DFT results

bare monoclinic HfO2(001), etch step (*F)3(*O)2(*OH)HfF → the surface without it + HfF4(g) (HfF4 leaving; once the site has reacted with 4 HF), 1.06 nm² cell by ωB97M-V//r2SCAN+rVV10 (remark: not checked against measurements; the surface is metastable, as it has a lower form) => ΔE_rxn including desorption of the products 3.83 eV, E_des(product) 2.86 eV
aqueous [PH(O)(OH)-OPH(O)2]⁻, bond at the dash intact, prior to any attack by ωB97M-V/SMD//B3LYP-D4 => Wiberg bond index (WBI) for the P-O bond to the departing group 0.74, net atomic charge of the phosphorus centre from intrinsic atomic orbitals 1.99 e, IAO atomic charge on the departing O atom -0.96 e, highest occupied MO energy -10.783 eV, orbital energy of the possibly diffuse LUMO 1.188 eV
substitutional Ge at the Al site 2.7 Å below the Al-terminated γ-TiAl(110) surface, indexed on the four-atom unit cell by BEEF-vdW on rescaled rev-vdW-DF2 geometries (remark: the same calculation in rev-vdW-DF2 missed its lab check on pure metals) => energy to replace one aluminum atom with germanium using the elemental solids as reservoirs -0.09 eV, energy change on moving the impurity to this site from an equivalent site 5.5 Å below the surface 0.05 eV
a-In–Ga–Zn–O with cation ratio In:Ga:Zn = 3:1:2, O atom (neighbours Zn at 1.96 Å (which has 4 O), Zn at 2.06 Å (4 O), In at 2.11 Å (6 O), In at 2.13 Å (5 O)), pristine structure from quench run 4, 1 eV line broadening, absolute energy scale set by the measured peak of ZnO by LAK with a full core hole on r2SCAN geometries (remark: such values missed their lab check; a learned potential made the glass) => oxygen K-edge photoabsorption onset (defined by σ reaching 0.25 Mb) 531.99 eV, E_centroid (O K-edge XAS, 528–548 eV) 538.71 eV, O K-edge XANES peak energy (peak 1 of 3) 534.0 eV, position of the 2nd of 3 oxygen K-edge absorption peaks 539.7 eV, oxygen K-edge NEXAFS peak position (3rd peak out of 3) 545.6 eV